Simulation summary

PET-OMat-S (machine-learned potential) predicts that In₄NPAs₂ in Amm2 has a volume of 25.0 Å³/atom.
DFT-LDA predicts that CoIr2 in P-3m1 has a density of states within about 0.4 eV of the Fermi level of 1.232 states/eV per atom, a spin polarisation near the Fermi level of -11.02 % and a largest spin moment on one atom of 1.358 μB.
r2SCAN meta-GGA predicts that SnB₂TiO₆ in R-3 has a lattice constant a of 4.898 Å, a lattice constant c of 16.07 Å, a density of 4.241 g/cm³, a mean distance to the nearest neighbour of 1.548 Å, a shortest distance from B to its first shell of neighbours of 1.374 Å and a longest distance from B to its first shell of neighbours of 1.374 Å.
DD-RSH-CAM gives Ti₂HfGeO₈ in Cmmm (on the lattice of HfSn2GeO8) a calculated band gap of 4.09 eV.
BEEF-vdW predicts that ordered MgS₀.₅Se₀.₅ in R-3m (-2% biaxial strain in the (0001) plane) has an energy relative to the unstrained cell of 7.575 meV/atom and a mean in-plane stress, positive in tension of -3.198 GPa.
PET-MAD-S 1.6 (machine-learned potential) gives AsTe₃ in Pmmm (on the lattice of SbTe3) (remark: without LO-TO splitting) a top optical phonon of 124 cm-1.
DFT (PBEsol) gives AuK₅I₄ in I4/mmm a bulk modulus of 12 GPa.
DFT (PBEsol) gives RbMgTlF4 in I4mm a bulk modulus of 42 GPa.